| Compound | Space group | System | Functional | Remark | Result |
|---|---|---|---|---|---|
| strontium manganese arsenide SrMn2As2 | P-3m1 | - | PET-OMat-S (machine-learned potential) | not the ground state; without LO-TO splitting | highest optical phonon frequency at Γ 267 1/cm |
| cesium rubidium gold phosphide Cs3RbAu2P2 | Pm | under biaxial strain of -1.5% in the (001) plane | r²SCAN+SOC | - | energy difference ΔE with respect to the unstrained lattice 0.870 meV/atom; average in-plane stress (tensile positive) -0.276 GPa |
| RbYS2 | P63/mmc | - | LDA | - | theoretical Eg (direct) 2.809 eV |
| zirconium titanium vanadium nitride ZrTi4VN6 | R3 | - | optB86b-vdW | - | density of states N(E) averaged over approximately EF ± 0.4 eV 0.457 states/eV per atom |
| TiPt2S3Se3 | Cm | fixed HfPt2S3Se3 cell | rVV10 | without LO-TO splitting | highest optical phonon frequency at Γ 364 1/cm |
| CsTaOBrCl3 | P1 | - | SevenNet-l3i5+D3(BJ) (machine-learned potential) | - | average volume per atom 27 A^3/atom |
| strontium lanthanum platinum phosphide SrLaPt2P2 | P-3m1 | - | LDA | - | ΔEf -1.3 eV/atom |
| BaSe2S | P-421m | - | PBEsol | - | theoretical Eg (direct) 1.030 eV |